First-principles data

According to DFT-r2SCAN, Ca2PtAu3Ge4 (space group P-4m2) has a real permittivity ε′ at 633 nm of -7.6 and an ε″(633 nm) of 10.

According to DFT-r2SCAN, La3Ir2Ge4 (space group C2/m) has a real permittivity ε′ at 633 nm of 3.8 and an ε″(633 nm) of 12.

According to DFT-r2SCAN, SrCaZnSn (space group F-43m) has a real permittivity ε′ at 633 nm of -4.4 and an ε″(633 nm) of 15.

At the r2SCAN+rVV10 level, BaYbPBr (space group R3m) shows a real permittivity ε′ at 633 nm of 6.6 and an ε″(633 nm) of 2.1.

According to DFT-r2SCAN, La2NiAl10 (space group I4/mmm) has a real permittivity ε′ at 633 nm of -3.2 and an ε″(633 nm) of 29.

According to DFT-r2SCAN, V2Rh3Ir3 (space group Pmmm) has a real permittivity ε′ at 633 nm of -1.8 and an ε″(633 nm) of 59.

According to DFT-r2SCAN, Sc2TiPt9 (space group P4/mmm) has a real permittivity ε′ at 633 nm of 17 and an ε″(633 nm) of 33.

According to DFT-r2SCAN, Y6Pt13Ga4 (space group Im-3m) has a real permittivity ε′ at 633 nm of -1.5 and an ε″(633 nm) of 14.

According to DFT-r2SCAN, La2Ru3Al (space group P6_3/mmc) has a real permittivity ε′ at 633 nm of -1.7 and an ε″(633 nm) of 27.

According to r2SCAN+rVV10, La3CSb (space group Pm-3m) has a real permittivity ε′ at 633 nm of 2.7 and an ε″(633 nm) of 4.8.

At the DFT-r2SCAN level, Sc2Pd3Al (space group P-3m1) shows a real permittivity ε′ at 633 nm of -5.9 and an ε″(633 nm) of 5.5.

At the DFT-r2SCAN level, Mg5HfRh6 (space group Cmmm) shows a real permittivity ε′ at 633 nm of -3.5 and an ε″(633 nm) of 16.

At the DFT-r2SCAN level, InGa2Al (space group P4/mmm) shows a real permittivity ε′ at 633 nm of -57 and an ε″(633 nm) of 18.

According to DFT-r2SCAN, Li3Pd2Ga3 (space group R3m) has a real permittivity ε′ at 633 nm of -10 and an ε″(633 nm) of 5.7.

At the DFT-r2SCAN level, Sc4SnC2Te (space group P-6m2) shows a real permittivity ε′ at 633 nm of 1.3 and an ε″(633 nm) of 15.

According to DFT-r2SCAN, LaMg2SnN (space group P4/mmm) has a real permittivity ε′ at 633 nm of 11 and an ε″(633 nm) of 14.

At the DFT-r2SCAN level, Cu4InGa (space group F-43m) shows a real permittivity ε′ at 633 nm of -16 and an ε″(633 nm) of 17.

At the DFT-r2SCAN level, MoIrZn (space group P4mm) shows a real permittivity ε′ at 633 nm of 9.6 and an ε″(633 nm) of 33.

At the DFT-r2SCAN level, CuZnGaF6 (space group P-31c) shows a real permittivity ε′ at 633 nm of 2.6 and an ε″(633 nm) of 0.43.

At the DFT-r2SCAN level, Co8Zn (space group I4/mmm) shows a real permittivity ε′ at 633 nm of -12 and an ε″(633 nm) of 20.

At the DFT-r2SCAN level, HfNi7As2 (space group I4/mmm) shows a real permittivity ε′ at 633 nm of -5.2 and an ε″(633 nm) of 26.

At the DFT-r2SCAN level, ErOsB2 (space group Pnma) shows a real permittivity ε′ at 633 nm of 9.2 and an ε″(633 nm) of 20.

At the DFT-r2SCAN level, ScNiPdGa (space group F-43m) shows a real permittivity ε′ at 633 nm of -3.3 and an ε″(633 nm) of 11.

According to DFT-r2SCAN, Pd6SnSb (space group P4/mmm) has a real permittivity ε′ at 633 nm of -8.5 and an ε″(633 nm) of 35.

According to DFT-r2SCAN, Sc2HfRh3Ge3 (space group Amm2) has a real permittivity ε′ at 633 nm of 5.9 and an ε″(633 nm) of 15.

According to r2SCAN+rVV10, Ta2PdS5 (space group Cmcm) has a real permittivity ε′ at 633 nm of 9.9 and an ε″(633 nm) of 6.9.

At the DFT-r2SCAN level, Ta5Ir4Pd (space group P4/mmm) shows a real permittivity ε′ at 633 nm of 7.4 and an ε″(633 nm) of 15.

According to DFT-r2SCAN, Sc2MoInC (space group P4/mmm) has a real permittivity ε′ at 633 nm of -1.8 and an ε″(633 nm) of 19.

According to DFT-r2SCAN, Pd8GaSn2 (space group Immm) has a real permittivity ε′ at 633 nm of -7.5 and an ε″(633 nm) of 15.

According to DFT-r2SCAN, CaNb2Al4 (space group I4/mmm) has a real permittivity ε′ at 633 nm of 2.4 and an ε″(633 nm) of 18.

At the DFT-r2SCAN level, Ca3Au4Sn2 (space group C2/m) shows a real permittivity ε′ at 633 nm of -2.8 and an ε″(633 nm) of 16.

According to DFT-r2SCAN, V4IrGaC2 (space group P-6m2) has a real permittivity ε′ at 633 nm of -0.03 and an ε″(633 nm) of 35.